DFT results

Formula  Space group  System  Method  Remark  Result
trirutile cobalt(II) antimonate  -  -  r2SCAN meta-GGA  -  bulk modulus 201 GPa
monoclinic BaMnGaF7  C2/c  -  r2SCAN meta-GGA  -  density 4.93 g/cm³; energy above competing phases -3 meV/atom; cohesive energy 4.77 eV/atom
monoclinic GdMnTeO6  C2/c  -  r2SCAN meta-GGA  -  bulk modulus 148 GPa
tetragonal NiIr3Si2  P-4m2  B interstitial defect  r2SCAN meta-GGA  -  volume that one added B atom takes up 2.4 Å³; change of the cell's net moment with one B atom added 0.00 μB
Ru4AlGe3  P4/mmm  -  r2SCAN meta-GGA  -  shear modulus 62 GPa; Young's modulus 170 GPa
hexagonal KSnAs  P63mc  -  r2SCAN meta-GGA  -  bulk modulus 29 GPa
tetragonal In2SnTe  P4/nmm  -  HSE06 hybrid DFT  -  calculated band gap 0.00 eV
tetragonal TiZn8Ge3Si4P16(112)  I-4  -  r2SCAN meta-GGA  may be polar  surface energy 1.09 J/m2
FeSi-type OsSi  P213  -  r2SCAN meta-GGA  -  magnetic moment 0.00 μB/atom
tetragonal Cu4ZrS4  I-42m  -  r2SCAN meta-GGA  -  formation energy -0.70 eV/atom
orthorhombic SrInAs  Pnma  -  r2SCAN meta-GGA  -  formation energy -0.95 eV/atom
monoclinic Li3Cu6Al  P21/m  -  r2SCAN meta-GGA  -  density 5.77 g/cm³; energy above competing phases 55 meV/atom; cohesive energy 3.22 eV/atom; states at Fermi level 0.25 per eV per atom
triclinic Ca4MgAl2Si3O14  P1  -  an estimate of Ce³⁺'s light (r2SCAN+U ΔSCF and a learned potential's force constants, scaled to measurement)  -  estimated energy of Ce³⁺'s 5d-4f emission 3.17 eV
Ba3ScSb3  P21/c  (001) surface  r2SCAN meta-GGA  on (001), with the saddle 0.55 eV below the gas  barrier to splitting gaseous H2O in r2SCAN 0.00 eV
hexagonal LiPrP(0001)  P63/mmc  -  r2SCAN meta-GGA  -  adsorption energy of whole CH4 in r2SCAN -0.14 eV
Cu2HgSnTe4  I-42m  (112) surface  r2SCAN meta-GGA  -  adsorption energy of whole H2O in r2SCAN -0.26 eV
monoclinic Na2Ba6Si4O15  P21/c  -  r2SCAN meta-GGA  -  density 4.93 g/cm³; energy above competing phases -5 meV/atom; cohesive energy 5.91 eV/atom
orthorhombic CdBeS2  Pna21  start: r²SCAN  G0W0 from r2SCAN  -  least direct gap by G0W0 from r2SCAN 4.03 eV; excess of the least direct gap over the band gap by G0W0 from r2SCAN 0.00 eV
triclinic Rb2Ga2B2P4O16(OH)2  P-1  -  a fit to the RPA's screening (on r2SCAN's bands)  -  inverse range of the screening 1.43 Å⁻¹
hexagonal Sc5MgIn3  P63/mcm  -  r2SCAN meta-GGA  -  volume 22.8 Å³/atom
rhombohedral La4Ir2Cl(0001)  R-3m  -  RPBE  on (0001), next to Ir and La  barrier to splitting gaseous N2 in RPBE 1.04 eV; barrier to splitting adsorbed N2 in RPBE 1.21 eV; transition-state energy for splitting N2 in RPBE 1.042 eV; energy of N2's fragments side by side in RPBE -1.37 eV
orthorhombic Nb3V  Cmcm  -  r2SCAN meta-GGA  -  formation energy 0.03 eV/atom
hexagonal Zr5Sb3  P63/mcm  -  r2SCAN meta-GGA  -  elongation of the equilibrium shape 1; flatness of the equilibrium shape 1.13; share of the equilibrium shape on its main form of face 31 %; mean surface energy of the equilibrium shape 1.217 J/m²; formation energy of a 5 nm particle -0.555 eV per atom; sphericity of the equilibrium shape 0.96
Mo3Re2C  P4132  compare: mixture  DFT-LDA  -  volume in LDA 13.27 Å³ per atom; formation energy in LDA -0.022 eV per atom
orthorhombic Nb2Pd3Se8(110)  Pbam  -  the study of adsorption in HSE06+D4 (starting from r2SCAN+rVV10's structures)  -  adsorption energy of CO by HSE06+D4 -0.75 eV
PbAu3O6  R-3  -  r2SCAN meta-GGA  -  density 10.33 g/cm³; energy above competing phases 119 meV/atom; cohesive energy 3.35 eV/atom
Cu2ZnGeTe2S2  C2  (100) surface  r2SCAN+rVV10  about 0.5 eV more on a face of like energy  semilocal electron affinity 4.23 eV; semilocal ionisation energy 4.65 eV
monoclinic Mg2Ge2As3P(101)  C2  -  r2SCAN+rVV10  -  surface energy 0.84 J/m2
Bi12CoO20  I23  -  r2SCAN meta-GGA  -  elongation of the equilibrium shape 1; flatness of the equilibrium shape 1; mean surface energy of the equilibrium shape 0.556 J/m²; formation energy of a 5 nm particle -1.202 eV per atom; sphericity of the equilibrium shape 0.97
tetragonal Ag2BeSnTe4(211)  I-42m  -  r2SCAN meta-GGA  -  surface energy 0.29 J/m2
tetragonal HfSnSe  P4/nmm  -  r2SCAN meta-GGA  -  volume 21.7 Å³/atom
rhombohedral ZnGa2GeO6  R3  -  HSE06 hybrid DFT  -  calculated band gap 4.27 eV